DFT results

| Crystal | Case | Method | Remark | Harmonic vibrational frequency [1/cm] |
|---|---|---|---|---|
| hydroxylated m-HfO$_{2}$(-111) surface (OH coverage: 2.3 nm⁻² terminal, 2.3 nm⁻² bridging) | band of the bend of OH bonded to two Hf (the 4th highest in wavenumber of 4 such; one mode per cell) at the reacting site before the step O-H* + O-MoO2Cl* → (O)2MoO2* + HCl (earlier: MoO2Cl2 binds at O-H and loses Cl as HCl), cell area 1.3 nm² | DFT (PBEsol) | such values missed their lab check in r2SCAN+rVV10; other bonds also changed, which the equation doesn't show; less sure, as it couples to atoms that were held | 619 |